According to r2SCAN, VTa2NbC4 (space group R-3m) has a density of states within about 0.2 eV of the Fermi level of 0.371 states/eV per atom.

At the PBEsol level, the neutral C_{i} defect in NbWCo6 (space group P-6m2) (24-atom cell, from the pure elements) shows a formation energy of 0.67 eV.

At the r2SCAN level, the neutral V_{Ga} defect (site 5 of 7) in Ga7NP2As4 (space group P1) (28-atom cell) shows a calculated widest gap near the Fermi level of 0.318 eV and a calculated gap between filled and empty levels of 0.000 eV.

According to LDA, the P_{Te} defect in V2Te (space group P4/nmm) (1 in 8) (remark: doubtful: it includes the strain energy of another functional's geometry) has a substitution energy of -0.70 eV.

According to HSE06, the Ga_{Al} defect in Zr2ZnAl (space group I4/mmm) (1 in 8) has a substitution energy of -0.28 eV.

At the PBEsol level, Fe3Pd2Ni2 (space group P-1) shows a lattice constant a of 3.550 Å, a lattice constant b of 4.510 Å, a lattice constant c of 5.836 Å, a density of 9.718 g/cm³, a mean distance to the nearest neighbour of 2.513 Å and a mean distance from Pd to its 12 nearest neighbours of 2.589 Å.

According to r2SCAN, a (1 1 0) slab of L21 HfNi2Ga (4.2 Å film) has a surface energy of 1.80 J/m².

According to PBEsol, orthorhombic zinc germanium nitride has a hole mass (harmonic mean over directions) of 0.509 m_e.

At the TM level, a (0 1 0) slab of Sn2BiSbTe5 (space group Cm) (9.3 Å film) (remark: doubtful: it includes the strain energy of another functional's geometry) shows a surface energy of 0.29 J/m².

According to mBEEF, WMo11 (space group Immm) has a density of states within about 0.4 eV of the Fermi level of 0.600 states/eV per atom.

According to PET-OMat-S (machine-learned potential), the neutral V_{Sr} defect in Sr2Au4GaAl3 (space group P-4m2) (30-atom cell, from the pure elements) has a formation energy of 2.86 eV.

At the PET-OMat-S (machine-learned potential) level, a neutral Ru vacancy (site 2 of 3) in MnRu5Al4 (space group P4/mmm) (40-atom cell, from the pure elements) shows a formation energy of 1.98 eV.

At the PET-MAD-S 1.6 (machine-learned potential) level, a (1 1 0) slab of Ag4Zn5Al (space group P4/mmm) (7.9 Å film) shows a surface energy of 1.03 J/m².

According to LDA, the Re_{Zr} defect in Zr3O (space group P6322) (1 in 18) has a density of states within about 0.4 eV of the Fermi level of 0.700 states/eV per atom.

At the r2SCAN level, a (1 1 0) slab of Fe3PtNi2 (space group P4/mmm) (3.6 Å film) shows a magnetic moment of 1.93 μB per atom.

At the optPBE-vdW level, a (1 1 0) slab of Ti4CuZn (space group P4/mmm) (10.3 Å film) shows a density of states within about 0.2 eV of the Fermi level of 1.358 states/eV per atom.

At the HSE06 level, Ba substituting for Cs (6-fold site) in Cs3IrF6 (space group C2/m) (1 in 9) (remark: doubtful: a hybrid seldom loses a moment, so this one has probably kept a false state from its start) shows a calculated widest gap near the Fermi level of 2.095 eV, a calculated gap between filled and empty levels of 0.000 eV, a net spin moment of the cell of 0.000 μB and a largest spin moment on one atom of 0.000 μB.

According to PBEsol, the Zn_{Mn} defect in L21 MnFe2Si (25% Zn) has a density of states within about 0.4 eV of the Fermi level of 0.709 states/eV per atom, a spin polarisation near the Fermi level of 61.32 %, a net spin moment of the cell of 7.01 μB and a largest spin moment on one atom of 2.238 μB.

At the HSE06 level, Ni substituting for Cr in PdCr2Te4 (space group I41/amd) (1 in 8) (remark: doubtful: it includes the strain energy of another functional's geometry) shows a substitution energy of 0.27 eV.

According to HSE06+D3(BJ), the P_{S} defect (site 4 of 4) in VSn3S4Te4 (space group P3m1) (1 in 12) has a density of states within about 0.4 eV of the Fermi level of 0.237 states/eV per atom, a spin polarisation near the Fermi level of 17.10 %, a net spin moment of the cell of 4.585 μB and a largest spin moment on one atom of 1.916 μB.

At the PBEsol level, a (0 1 0) slab of Ti4TaRu (space group C2/m) (11.1 Å film) shows a density of states within about 0.2 eV of the Fermi level of 1.307 states/eV per atom.

According to SevenNet-l3i5+D3(BJ) (machine-learned potential), a sheet of SrMg2I6 (space group C2/m) (2 layers) has a cleavage energy of 0.20 J/m².

According to HISS, a (0 1 0) slab of Ga3AlSeTe5 (space group Cm) (8.3 Å film) has a calculated smallest direct gap of 2.367 eV.

According to PBEsol+DMFT, a neutral Cr vacancy in CrNi7 (space group Fm-3m) (32-atom cell) has a largest lasting moment of a d shell in the paramagnet of 2.342 μB and a largest instantaneous moment of a d shell of 2.987 μB.